## Al3 Hf1 in I4/mmm, #139, freestanding nanowire (growth direction [110], diameter 0.79 nm), Al3Ti-type (D022), 16 atoms per axial period, composition Al12Hf4
PBEsol + non-self-consistent spin-orbit coupling on rescaled r2SCAN geometries results
remark: run without spin, though it may be magnetic
calculated electronic band gap: 0.03 eV

## LiF in Fm-3m, in tension along [111], other stresses relaxed
HSE06 on r2SCAN geometries results
remark: past the first instability in r2SCAN; on a coarse k-mesh that may miss the band edges
energy gap E_g at the strain of maximum r2SCAN stress: 6.50 eV

## O2 Si1 in P3_121, #152, brittle cleavage parallel to the (01-11) crystallographic plane, α-quartz phase, O/O termination, interlayer spacing of 0.94 Å at the cut
DFT (r2SCAN) results
remark: the indices depend on the axes' setting, which may be turned 180° about c from the usual one; on a k-mesh that may miss the band edges
calculated bandgap at a rigid opening displacement of 0.15 Å: 6.46 eV
calculated bandgap at a rigid opening displacement of 0.3 Å: 6.08 eV
calculated bandgap at a rigid opening displacement of 0.45 Å: 5.51 eV
calculated bandgap at a rigid opening displacement of 0.6 Å: 4.76 eV
calculated bandgap at a rigid opening displacement of 0.8 Å: 3.70 eV
calculated bandgap at a rigid opening displacement of 1.05 Å: 2.55 eV

## Ge in Fd-3m, #227, periodically ordered alloy containing 1 Be_Ge per 16 Ge lattice sites, R3m Ge15Be cell, zero net charge, [111] tensile loading, transverse and shear stresses relaxed
DFT (r2SCAN) results
remark: on a k-mesh that may miss the band edges
calculated HOMO–LUMO gap under 0% tensile strain (zero if the dopant introduces carriers): 0.00 eV
calculated HOMO–LUMO gap under 1% tensile strain (zero if the dopant introduces carriers): 0.00 eV
calculated HOMO–LUMO gap under 2.5% tensile strain (zero if the dopant introduces carriers): 0.00 eV
calculated HOMO–LUMO gap under 5% tensile strain (zero if the dopant introduces carriers): 0.00 eV
calculated HOMO–LUMO gap under 7.5% tensile strain (zero if the dopant introduces carriers): 0.00 eV
calculated HOMO–LUMO gap under 10% tensile strain (zero if the dopant introduces carriers): 0.00 eV

## N4 Si3 in P31c, #159, α-Si3N4-type, shear system (11-20)[0001], remaining stresses relaxed to zero
HSE06 on r2SCAN geometries results
remark: the indices depend on the axes' setting, which may be turned 180° about c from the usual one; on a coarse k-mesh that may miss the band edges
energy gap E_g at the strain of maximum r2SCAN stress: 4.11 eV

## O1 Zn1 in P6_3mc, #186, brittle cleavage parallel to the (0001) crystallographic plane, wz, cut across a 1.98 Å interplanar spacing, Zn/O terminations on opposite sides
DFT (r2SCAN) results
remark: on a k-mesh that may miss the band edges
calculated bandgap at a rigid opening displacement of 0.15 Å: 1.03 eV
calculated bandgap at a rigid opening displacement of 0.3 Å: 0.66 eV
calculated bandgap at a rigid opening displacement of 0.45 Å: 0.27 eV
calculated bandgap at a rigid opening displacement of 0.6 Å: 0.00 eV
calculated bandgap at a rigid opening displacement of 0.8 Å: 0.00 eV
calculated bandgap at a rigid opening displacement of 1.05 Å: 0.00 eV

## Al1 As1 in F-43m, #216, compressive loading in the [111] direction, uniaxial stress state
HSE06 on r2SCAN geometries results
remark: past the first instability in r2SCAN; on a coarse k-mesh that may miss the band edges
energy gap E_g at the strain of maximum r2SCAN stress: 0.00 eV

## HfS2 in P-3m1, cleavage on the (0001) plane, 1T polytype, cut between atomic planes 3.00 Å apart, with S outermost on both sides
r2SCAN+rVV10 results
remark: on a k-mesh that may miss the band edges
calculated bandgap at a rigid opening displacement of 0.15 Å: 1.36 eV
calculated bandgap at a rigid opening displacement of 0.3 Å: 1.40 eV
calculated bandgap at a rigid opening displacement of 0.45 Å: 1.42 eV
calculated bandgap at a rigid opening displacement of 0.6 Å: 1.45 eV
calculated bandgap at a rigid opening displacement of 0.65 Å: 1.46 eV
calculated bandgap at a rigid opening displacement of 0.8 Å: 1.48 eV